[harmonic transition-state theory on rev-vdW-DF2] CH₂CCCHCHC(ads) → CHCCCHCHC(ads) + H(ads) on the Rh(211) surface (remark: this method missed its lab check on barriers): 200 °C forward rate constant, log10(k/s⁻¹) = 7.8, 300 °C forward rate constant, log10(k/s⁻¹) = 8.8, 400 °C forward rate constant, log10(k/s⁻¹) = 9.5, log10 of the reverse rate constant in s⁻¹ at 300 °C, per site at unit coverages = 6.6
[optB88-vdW//rev-vdW-DF2] SiH₃ adlayer on the Ni(111) surface, in-plane cell area 0.85 nm² (remark: not checked against measurements): mean formation energy per adsorbate at 1.2 per nm², against SiH₄(g) and H₂(g) = -1.51 eV, mean formation energy per adsorbate at 2.4 per nm², against SiH₄(g) and H₂(g) = -1.49 eV, mean formation energy per adsorbate at 3.5 per nm², against SiH₄(g) and H₂(g) = -1.43 eV, mean formation energy per adsorbate at 4.7 per nm², against SiH₄(g) and H₂(g) = -1.31 eV
[rev-vdW-DF2] SiH3(NEt2) adsorbed on bare Mo(110), coverage 0.89 per nm², reacted: split into SiC4H11N (on Mo) and 2 × H (on Mo), 1 Si-H and 1 C-H bonds opened (remark: the same calculation in r2SCAN+rVV10 missed its lab check; other products may be lower): reactive chemisorption energy, gas-phase reference (negative = exothermic) = -3.89 eV
[CCSD(T)//PBE0-D3(BJ)] gas-phase reaction WH2Cp2 → WHCp2 + H (remark: not checked against measurements): molar reaction enthalpy at 298 K = 312.8 kJ mol⁻¹
[r2SCAN+rVV10//rev-vdW-DF2] CH₃N(CH₂)NH₂(ads) → CH₃N(CH)NH₂(ads) + H(ads) on the Co(0001) surface (remark: not checked against measurements): energy of reaction with all species adsorbed separately = -0.09 eV
[RPBE//rev-vdW-DF2] Ti(NH)Br₂(ads) → TiNBr₂(ads) + H(ads) on TiN(100) with mixed N/Ti termination (remark: this method puts whole depositions too far uphill): energy of reaction with all species adsorbed separately = 0.69 eV
[LAK on r2SCAN geometries] amorphous InGaZnO₄ (a-InGaZnO₄), O atom (bonded to 1 In, 1 Ga and 2 Zn at 1.95 to 2.17 Å), defect-free quenched configuration #7 (remark: such values missed their lab check; a learned potential made the glass): ¹⁷O quadrupole coupling constant (C_Q) = 1.68 MHz
[ωB97X-D3(BJ)] gas-phase ligand-exchange reaction TaI₅ + Al(C₂H₅)₃ → Ta(C₂H₅)I₄ + Al(C₂H₅)₂I: molar reaction entropy ΔrS at T = 298 K and p = 1 bar = 10.6 J/(mol K), ZPE contribution to the enthalpy of reaction = 3.8 kJ mol⁻¹